RuO2 on Ga2AsP(110) | DFT (r2SCAN) | interfacial energy -2.43 J m-2